Simulation summary

At the r2SCAN meta-GGA level, mercury on a zinc site at a coherent twin boundary (CTB) on (111) in ZnSe (zinc selenide) (F-43m, No. 216) (rotational twin, charge state 0) shows a Bader charge on Hg at the site closest to the fault plane of 0.43 e, a nearest-neighbor distance of Hg on the site nearest the fault plane of 2.634 angstrom, a Bader charge of Hg far from the fault of 0.42 e, a nearest-neighbor distance of Hg far from the fault of 2.632 angstrom and a relaxation volume far from the fault of 11.9 Å3.
According to r2SCAN meta-GGA, substitutional Hg on the Pd site in amorphous Pd78Cu6Si16 (sample mean, one value per site) (remark: a learned potential made the glass) has a Bader partial charge of mercury of 0.07 e, a Bader region volume of the Hg atom of 17.7 Å3, a magnetic moment of Hg of 0.0 μ_B and a minimum interatomic distance to Hg of 2.64 angstrom.
At the r2SCAN meta-GGA level, Hg on Zn's site at the I2 stacking fault on (0001) in ZnO (P63mc) (charge 0) shows a Bader charge on Hg at the site closest to the fault plane of 0.91 e, a nearest-neighbor distance of Hg on the site nearest the fault plane of 2.22 angstrom, a Bader charge of Hg far from the fault of 0.92 e, a nearest-neighbor distance of Hg far from the fault of 2.227 angstrom and a relaxation volume far from the fault of 9.4 Å3.
According to r2SCAN meta-GGA, a mercury substitutional on indium in bixbyite indium oxide (charge +1, on the In site with 6 O at 2.13 to 2.23 Å, atom: Hg with 6 O at 2.04 to 2.47 Å, part of the defect) has a net Bader charge on Hg in the ground state of 1.38 e.